First-principles data

At the r2SCAN level, the (001) surface of La12AlGe8Si3 (Amm2) (remark: on the second side of (001), with the saddle 0.96 eV below the gas) shows an energy barrier for dissociating gaseous N2 on the surface (r²SCAN) of 0.00 eV.

According to r2SCAN, TaWB2(111) (Pmmn) (remark: on (111), next to Ta) has an energy barrier for dissociating gaseous N2 on the surface (r²SCAN) of 0.03 eV.

At the r2SCAN level, La16RuBi11Te4(100) (I4/mmm) (remark: on the La8RuBi7 side of (100), next to La and Ru) shows an energy barrier for dissociating gaseous N2 on the surface (r²SCAN) of 0.17 eV, a r2SCAN N2* dissociation barrier of 0.55 eV, a transition-state (TS) energy for N2 splitting at the r2SCAN level of 0.17 eV and an adsorption energy ΔE_ads of N2 dissociated into neighboring fragments, calculated with r2SCAN of -2.15 eV.

At the r2SCAN level, Mn8Si2B3(001) (Pmmn) (remark: on the Mn side of (001), with the saddle 0.10 eV below the gas) shows an energy barrier for dissociating gaseous N2 on the surface (r²SCAN) of 0.00 eV.

At the r2SCAN level, TaMoFeCoSi2(120) (Pmn21) (remark: on (120), next to Co, Fe, Mo, Si and Ta) shows an energy barrier for dissociating gaseous N2 on the surface (r²SCAN) of 0.38 eV, a r2SCAN N2* dissociation barrier of 1.13 eV, a transition-state (TS) energy for N2 splitting at the r2SCAN level of 0.38 eV and an adsorption energy ΔE_ads of N2 dissociated into neighboring fragments, calculated with r2SCAN of -1.39 eV.

According to r2SCAN, the (001) surface of Pr12AlGe8Si3 (Amm2) (remark: on the second side of (001)) has an energy barrier for dissociating gaseous N2 on the surface (r²SCAN) of 0.00 eV.

At the r2SCAN level, Y2CoRuGa2(011) (Pmc21) (remark: on the first side of (011), with the saddle 0.58 eV below the gas) shows an energy barrier for dissociating gaseous N2 on the surface (r²SCAN) of 0.00 eV.